First-principles data

Within r²SCAN+rVV10, the reaction HfCp(NMe2)3 → Hf(C5H5)(NMe2)2* + NMe2* (HfCp(NMe2)3 = (cyclopentadienyl)tris(dimethylamido)hafnium) at a full inhibitor layer of benzenethiol (bound by PhSH → C6H5S* + ½ H2; 1.9 per nm²) on clean Ru(0001) (1.57 nm² cell) (remark: the inhibitors move aside, over an unknown barrier) is found to have a transition-state Bader charge of the reacting Ru atom of 0.26 e, a transition-state Bader charge of the reacting Hf atom of 2.27 e and a transition-state Bader charge of the reacting N atom of -1.12 e.